the study of a defect (r2SCAN, against HSE06's band edges, with one trapped carrier's self-interaction removed) gives a Li substitutional on Mg in magnesium zinc oxide (Mg$_{3}$ZnO$_{4}$) [C2/m] a defect's formation energy in mid-gap, under the growth that favours it of -0.75 eV.